Task: estimate the r²SCAN-D4//ωB97X-D3(BJ) result for gaseous Nb(SH)5 (name: pentakis(sulfanyl)niobium) (remark: not checked against measurements).
Answer: IE_v 8.73 eV, adiabatic ionization energy (rearranged cation) 8.39 eV, E(neutral) − E(anion) with both at the neutral equilibrium geometry 2.00 eV, EA_ad 2.82 eV and vertical detachment energy of the anion 3.16 eV

Q: What does r²SCAN-D4//ωB97X-D3(BJ) give for gaseous BCl2(dmp) (name: dichloro(3-dimethylaminopropyl)borane) (remark: not checked against measurements)?
A: The IE_v is 9.13 eV and the AIE is 8.48 eV.

Q: What does CCSD(T)//ωB97X-D3(BJ) give for gaseous CHF=CH (name: 2-fluorovinyl radical) (remark: not checked against measurements)?
A: The IE_v is 10.81 eV, the adiabatic ionization energy (rearranged cation) is 8.70 eV, the E(neutral) − E(anion) with both at the neutral equilibrium geometry is 0.94 eV and the vertical detachment energy of the anion is 2.15 eV.

Q: What does B2GP-PLYP-D3(BJ)//ωB97X-D3(BJ) give for gaseous InMe(NEtMe) (name: (ethylmethylamido)(methyl)indium) (remark: not checked against measurements)?
A: The IE_v is 7.02 eV, the AIE is 5.86 eV, the E(neutral) − E(anion) with both at the neutral equilibrium geometry is 1.06 eV, the EA_ad is 1.58 eV and the vertical detachment energy of the anion is 1.85 eV.

Task: estimate the B2GP-PLYP-D3(BJ)//ωB97X-D3(BJ) result for gaseous GeF3(NH2) (name: aminotrifluorogermane) (remark: not checked against measurements).
Answer: IE_v 11.71 eV, AIE 10.74 eV, EA_ad 0.68 eV and vertical detachment energy of the anion 3.12 eV

Task: estimate the CCSD(T)//ωB97X-D3(BJ) result for gaseous IrI2 (name: iridium diiodide) (remark: not checked against measurements).
Answer: IE_v 9.03 eV and EA_ad 3.26 eV

Task: estimate the PBE0-D3(BJ)//ωB97X-D3(BJ) result for gaseous HfHCl2 (name: dichlorohydridohafnium) (remark: not checked against measurements).
Answer: IE_v 8.02 eV, AIE 7.55 eV, E(neutral) − E(anion) with both at the neutral equilibrium geometry 0.92 eV, EA_ad 1.01 eV and vertical detachment energy of the anion 1.12 eV

Q: What does PBE0-D3(BJ)//ωB97X-D3(BJ) give for gaseous IrOI (name: iodooxoiridium) (remark: not checked against measurements; a ground state's spin is unsure)?
A: The IE_v is 9.27 eV, the AIE is 9.16 eV and the EA_ad is 2.70 eV.

Task: estimate the r²SCAN-D4//ωB97X-D3(BJ) result for gaseous TaO(OMe)2 (name: dimethoxooxotantalum) (remark: not checked against measurements).
Answer: IE_v 7.75 eV, AIE 7.18 eV, E(neutral) − E(anion) with both at the neutral equilibrium geometry 0.73 eV, EA_ad 0.85 eV and vertical detachment energy of the anion 0.95 eV

Task: estimate the PBE0-D3(BJ)//ωB97X-D3(BJ) result for gaseous Se(OH)(OMe) (name: hydroxo(methoxo)selenium) (remark: not checked against measurements).
Answer: IE_v 8.82 eV, AIE 8.36 eV, EA_ad 0.80 eV and vertical detachment energy of the anion 2.61 eV

Task: estimate the ωB97M-V//ωB97X-D3(BJ) result for gaseous Mo(PH3) (name: (phosphine)molybdenum) (remark: not checked against measurements; a species has a lower, rearranged form).
Answer: IE_v 5.51 eV, AIE 5.48 eV and E(neutral) − E(anion) with both at the neutral equilibrium geometry 0.38 eV

Q: What does ωB97M-V//ωB97X-D3(BJ) give for gaseous OsBr (name: osmium monobromide) (remark: not checked against measurements; includes a large, rough spin-orbit shift)?
A: The IE_v is 8.47 eV, the AIE is 8.47 eV, the E(neutral) − E(anion) with both at the neutral equilibrium geometry is 1.55 eV and the EA_ad is 1.78 eV.

Q: What does r²SCAN-D4//ωB97X-D3(BJ) give for gaseous AcOMe (name: methyl acetate) (remark: this method's mean absolute error is over its lab check's limit)?
A: The IE_v is 10.19 eV.

Task: estimate the B2GP-PLYP-D3(BJ)//ωB97X-D3(BJ) result for gaseous SiMe2(OMe) (name: methoxodimethylsilicon) (remark: not checked against measurements).
Answer: IE_v 7.18 eV, AIE 5.92 eV, E(neutral) − E(anion) with both at the neutral equilibrium geometry 0.25 eV, EA_ad 0.86 eV and vertical detachment energy of the anion 1.47 eV

Task: estimate the B2GP-PLYP-D3(BJ)//ωB97X-D3(BJ) result for gaseous NHF (name: fluorohydridonitrogen) (remark: not checked against measurements).
Answer: IE_v 12.18 eV, E(neutral) − E(anion) with both at the neutral equilibrium geometry 0.41 eV, adiabatic EA (anion relaxes to weakly associated fragments) 1.34 eV and VDE of the anionic complex of weakly interacting fragments 4.22 eV

Task: estimate the r²SCAN-D4//ωB97X-D3(BJ) result for gaseous Ga(iPr)3 (name: triisopropylgallium) (remark: this method's mean absolute error is over its lab check's limit).
Answer: IE_v 7.82 eV